DFT results

YMnNi<sub>4</sub> in F-43m, Sr<sub>Y</sub>, 1 out of 4 by PBEsol+DMFT => largest lasting moment of a d shell in the paramagnet 3.874 μB, largest instantaneous moment of a d shell 3.963 μB
Pb<sub>7</sub>Se<sub>6</sub>Te in R-3m, V<sub>Pb</sub> (q = 0) (site 3 of 4), vs. pure elements, 42 atoms/cell by r2SCAN+rVV10 => formation energy 2.48 eV
Al<sub>3</sub>PAsSb in C222, V<sub>Sb</sub> (q = 0) (site 2 of 2), vs. pure elements, 72 atoms/cell by PBEsol => formation energy 1.91 eV
Au<sub>2</sub>GaSn<sub>2</sub> (010) in Cmc2<sub>1</sub>, t<sub>film</sub> = 13.0 Å by PBEsol => density of states within about 0.2 eV of the Fermi level 0.303 states/eV per atom
BaAgTeF in P4/nmm, Mn substituting for Ag, 1 in 8 by r2SCAN+rVV10 => substitution energy 0.76 eV
LiCl<sub>2</sub> (100) in P-1, t<sub>film</sub> = 17.5 Å by HSE06 (remark: doubtful: it includes the strain energy of another functional's geometry) => surface energy 0.10 J/m2
NaRhSe<sub>2</sub> in R-3m by HSE06 => lattice constant a 3.757 Å, lattice constant c 19.93 Å, density 5.802 g/cm³, mean distance to the nearest neighbour 2.628 Å, mean distance from Rh to its 6 nearest neighbours 2.505 Å
Pd<sub>5</sub>PtAl<sub>2</sub> in I4/mmm by MACE-MPA-0 (machine-learned potential) => volume 15.1 Å³/atom
TaPd in P4/nmm, As<sub>Ta</sub>, 1 out of 16 by MS-PBEl => density of states within about 0.4 eV of the Fermi level 0.500 states/eV per atom
In3N2P in Cmc21 by PBEsol => lattice constant a 3.726 Å, lattice constant b 19.55 Å, lattice constant c 6.044 Å
Rb<sub>2</sub>HgGeSe<sub>4</sub> (100) in I-4, t<sub>film</sub> = 11.6 Å by mBEEF (remark: doubtful: it includes the strain energy of another functional's geometry) => surface energy 0.16 J/m2
La<sub>3</sub>Ag<sub>4</sub>Sn<sub>2</sub>Ge<sub>2</sub> in C2/m, Al<sub>Sn</sub>, 1 out of 6 by r²SCAN => substitution energy 0.62 eV
Pt<sub>2</sub>NiAl<sub>4</sub> (10-10) in R-3m, t<sub>film</sub> = 6.0 Å by r2SCAN+rVV10 => density of states within about 0.2 eV of the Fermi level 0.386 states/eV per atom
PuNiC2 in Amm2, (010) surface, 4.5 Å film by vdW-DF-cx+SOC (remark: doubtful: it includes the strain energy of another functional's geometry) => surface energy 2.37 J/m2
CaMn<sub>2</sub>As<sub>2</sub> in P-3m1, Se<sub>As</sub>, 1 out of 12 by r²SCAN (remark: doubtful: the smearing may have much effect on the result) => net spin moment of the cell 0.130 μB
MnIr<sub>2</sub>Al<sub>3</sub> in P4/mmm, Pb<sub>Al</sub> (8-fold site), 1 out of 12 by PBEsol (remark: doubtful: it relaxed to a cell whose proportions differ from the given one's by over 8%) => density of states within about 0.4 eV of the Fermi level 0.465 states/eV per atom, spin polarisation near the Fermi level -57.64 %, net spin moment of the cell 5.27 μB, largest spin moment on one atom 1.401 μB
Ba<sub>3</sub>YHf<sub>2</sub>O<sub>9</sub> in P-3m1, V<sub>Hf</sub> (q = 0), 30-atom supercell by PBEsol => density of states within about 0.4 eV of the Fermi level 0.974 states/eV per atom
Co5PtAl6 in Cmmm by PBEsol => lattice constant a 4.051 Å, lattice constant b 12.15 Å, lattice constant c 5.754 Å
Mg2Sc3Ni2 in Cmmm, (110) surface, 10.8 Å film by r²SCAN => density of states within about 0.2 eV of the Fermi level 0.829 states/eV per atom, spin polarisation near the Fermi level 15.77 %, largest spin moment on one atom 0.618 μB
AlB<sub>6</sub>N<sub>7</sub> in C2, In<sub>B</sub> (site 3 of 3), 1 out of 24 by HSE06 (remark: doubtful: it includes the strain energy of another functional's geometry) => substitution energy 7.63 eV
manganese disulfide (MnS<sub>2</sub>) in Pm, H<sub>i</sub> (q = 0), 24-atom supercell by r2SCAN+rVV10 => density of states within about 0.4 eV of the Fermi level 0.285 states/eV per atom, spin polarisation near the Fermi level 17.28 %, net spin moment of the cell 0.796 μB, largest spin moment on one atom 3.217 μB
MgLaGa2Al in I-4m2, neutral Mg-on-Ga antisite, 25-atom cell, from the pure elements by PBEsol => formation energy 1.10 eV
Ta3WMo2 in Cmmm, (100) surface, 6.9 Å film by PET-OMAD-S (machine-learned potential) => surface energy 2.87 J/m2
Ca<sub>5</sub>MgZn<sub>2</sub> in Fmmm, Zn<sub>Mg</sub> (q = 0), vs. pure elements, 32 atoms/cell by PET-MAD-S 1.6 (machine-learned potential) => formation energy -0.32 eV
Ca3W2N6, (101) film, about 8 Å thick (on the ordered crystal's own axes), with As for the outermost N by optB88-vdW => electron affinity 4.41 eV
ScAsO<sub>3</sub> in R3m, Sn<sub>As</sub>, 1 out of 7 by PBEsol => net spin moment of the cell 1 μB
Cu4Mg2SiGeSe3S5 in Cm by HSE06 => energy of mixing from Cu4Mg2SiGeS8 and Cu4Mg2SiGeSe8 in the Amm2 structure 5.480 meV/atom
MgSc2Pd4Sn in R-3m, (11-20) surface, 11.4 Å film by HISS => theoretical band gap 0.00 eV
MoRu4Al3 in I4/mmm, (100) surface, 8.5 Å film by r²SCAN => mean distance to the nearest neighbour 2.538 Å, distance between the film's outermost nuclei 6.492 Å, shortest distance between two atoms 2.482 Å
MgGaAlO<sub>4</sub> in Cm, Pb<sub>Al</sub> (6-fold site), 1 out of 8 by HSE06 => lattice constant a 10.13 Å, lattice constant b 5.862 Å, lattice constant c 5.848 Å, mean distance from the doped site to its 6 nearest neighbours 2.268 Å, change in volume per atom 3.068 %
Ir<sub>4</sub>Ni<sub>5</sub> in I4/mmm by r²SCAN => lattice constant a 7.805 Å, lattice constant c 3.621 Å
PbAt2 in R-3m, sheet, 1 layer by HSE06 => ionization energy 6.32 eV